We ran rev-vdW-DF2 on the band of the bend of OH bonded to Hf and Si (one mode per cell) at the reacting site before the step O-HfCl3* + N2H4 → O-HfCl2(NHNH2)* + HCl (earlier: HfCl4 binds at O-H and loses Cl as HCl) on α-cristobalite SiO2(101) with 4.9 single silanols per nm² (1.6 nm² cell) (remark: such values missed their lab check in r2SCAN+rVV10) and found that its band position (harmonic approximation) is 1124 1/cm.
We ran GGA-PBEsol on the band of the rock of CH3 bonded to C (mixed with the rock of CH2 bonded to two C; rock of CH2 bonded to C and Si; the lower in wavenumber of 2 such; one mode per cell) at the reacting site after the step Si-H* + Si(nPr)(OMe)3 → Si-Si(nPr)(OMe)2* + MeOH on Si(100)-(2×1)-H phase with all dimers doubly occupied as H–Si–Si–H (1.2 nm² cell) (remark: the product may have lower forms) and found that its band position (harmonic approximation) is 762 1/cm.